First-principles data

In experiments on unstrained BeO (hexagonal, P63mc), the refractive index is 1.72 (at 589 nm). In experiments on unstrained BeO (wurtzite, P63mc), the exciton binding energy is 175 meV. HSE06+BSE predicts that tetragonal BeO [#136] ((110) biaxial strain, ε = +1.5%) has a binding energy E$_{b}$ of the lowest-energy direct exciton of 0.654 eV, an optical gap (lowest bright exciton) of 8.247 eV and an index of refraction at 589 nm (excitons included) of 1.744.

DFT (PBEsol) gives monoclinic SrAg$_{2}$PbGe [#5] a mean atomic volume of 24 Å^3/atom.

r2SCAN+D3(BJ)-ATM gives CdHgS2 [R3m] (at 3 GPa) a mean atomic volume of 24 Å^3/atom.

PBEsol+D3(BJ) predicts that rhombohedral Au$_{3}$AgZn$_{4}$ [#166] has a N(E) within ~0.2 eV of E$_{F}$ of 0.241 states/eV per atom.

PET-MAD-S 1.6 (machine-learned potential) predicts that K2LiIrCl6 [I4/m] has a mean atomic volume of 23 Å^3/atom.

DFT-LDA predicts that monoclinic Li$_{3}$H$_{3}$I$_{2}$ClBr$_{3}$ [#8] has an energy relative to the composition-weighted average of LiHClBr and LiHIBr in their Cm forms of 4.942 meV/atom.

rSCAN gives AlB4N5 [I-4] an electron effective mass m* of 0.41 m0.

DFT (PBEsol) predicts that tetragonal ordered BeCd$_{0.5}$Hg$_{0.5}$S$_{2}$ [#82] has a wavenumber of the lowest-lying optical phonon at the Brillouin zone centre (negative if imaginary) of 57.77 1/cm, an average electronic part of the relative permittivity of 6.717, a lattice thermal conductivity (κ$_{xx}$ + κ$_{yy}$ + κ$_{zz}$)/3 at 300 K of 4.162 W/mK, a κ$_{lat}$ ⊥ c at 300 K of 4.508 W/mK, an isotopically pure lattice thermal conductivity κ$_{pure}$ at 300 K, averaged over x, y and z of 4.230 W/mK and a polarization-averaged long-wavelength refractive index of 2.592.

DFT (r2SCAN) gives TlSrRbCl6 [P312, No. 149] (using the CsSrTlCl6 cell parameters) a static dielectric constant ε$_{0}$ of 7.

DFT (r2SCAN) gives tetragonal SrIn$_{2}$S$_{4}$ [#97] a m$_{h}$* (harmonic average over directions) of 0.923 m0.

DFT (PBEsol) predicts that KCuC2 [P4/mmm] has a wavenumber of the lowest-lying optical phonon at the Brillouin zone centre (negative if imaginary) of 60.36 1/cm, an average electronic part of the relative permittivity of 3.979 and a polarization-averaged long-wavelength refractive index of 1.995.

SevenNet-l3i5 (machine-learned potential) predicts that monoclinic MgZn$_{4}$HgSe$_{4}$Te$_{2}$ [#8] has an isotropic shear modulus μ (Hill approximation) of 17.22 GPa, a polycrystalline Young's modulus (Hill) of 46.03 GPa, a highest Γ-point phonon frequency of the simulation cell of 245.3 1/cm, an energy relative to the composition-weighted average of MgZn$_{5}$Se$_{4}$Te$_{2}$ and MgHg$_{5}$Se$_{4}$Te$_{2}$ in their P31m forms of 7.016 meV/atom, a polycrystalline Poisson's ratio ν (Hill average) of 0.337 and a longitudinal sound speed in the polycrystalline material of 3.616 km s⁻¹.

DFT (r2SCAN) gives orthorhombic ordered MgInI$_{1.5}$Br$_{0.5}$Cl [#69] a ΔH$_{f}$ of -1.3 eV/atom.

hybrid DFT (HSE06) gives tetragonal Ca$_{3}$AlN$_{3}$ [#123] ([001] axis strained uniaxially by +2%) (remark: without LO-TO splitting) an ω$_{max}$(Γ) of 995 1/cm.

DFT (PBEsol) gives cubic TiIrCoAl [#216] (under 12 GPa pressure) (remark: doubtful: the average over energy may be far from the value at the Fermi level itself, and can even change the other way) a N(E) within ~0.2 eV of E$_{F}$ of 0.414 states/eV per atom and a spin polarization around the Fermi energy of 56.47 %.

MACE-MPA-0 (machine-learned potential) gives Y2ZrAs3 [I4/mmm] a K$_{0}$ of 88 GPa.